SrHOI (space group P6<sub>3</sub>mc) by SevenNet-0 (machine-learned potential) => G<sub>Hill</sub> 13.11 GPa, Hill Young's modulus E<sub>H</sub> 34.51 GPa, elastic stiffness coefficient c<sub>11</sub> 56.68 GPa, elastic stiffness coefficient c<sub>12</sub> 24.57 GPa, elastic stiffness coefficient c<sub>13</sub> 15.88 GPa, elastic stiffness coefficient c<sub>33</sub> 56.42 GPa